DFT results

rev-vdW-DF2 predicts that BH₂N(CH₃)₂(ads) → N(CH₃)₂(ads) + BH₂(ads) on Mo(321) has a breaking B-N bond distance at the TS of 2.25 angstrom, a magnitude of the imaginary frequency at the transition state in the rigid-slab approximation of 307 1/cm, a Q_ads^TS (Bader, net) of -0.84 e and a ΔZPE‡ (forward) of -0.11 eV.
rev-vdW-DF2 predicts that BHN(C(CH₃)(NCH₃))(CH₃)* → Me-amd* + BH* on the Ru(10-15) surface (Me-amd: N,N'-dimethylacetamidinate) (remark: the barrier may be far too high, as the path may not begin at the reactant's lowest pose) has a breaking B-N bond distance at the TS of 2.14 angstrom, a magnitude of the imaginary frequency at the transition state in the rigid-slab approximation of 233 1/cm, a Q_ads^TS (Bader, net) of -0.37 e and a ΔZPE‡ (forward) of -0.04 eV.
rev-vdW-DF2 gives the reaction NBN* → BN* + N* on Rh(111) a breaking B-N bond distance at the TS of 1.98 angstrom, a magnitude of the imaginary frequency at the transition state in the rigid-slab approximation of 430 1/cm, a Q_ads^TS (Bader, net) of -0.81 e and a ΔZPE‡ (forward) of -0.04 eV.
rev-vdW-DF2 predicts that the reaction BN(C(CH3)(NCH(CH3)2))(CH(CH3)2)* → iPr-amd* + B* on Cu(111) (iPr-amd: N,N'-diisopropylacetamidinate) has a breaking B-N bond distance at the TS of 2.53 angstrom, a magnitude of the imaginary frequency at the transition state in the rigid-slab approximation of 65 1/cm, a Q_ads^TS (Bader, net) of -0.41 e and a ΔZPE‡ (forward) of -0.06 eV.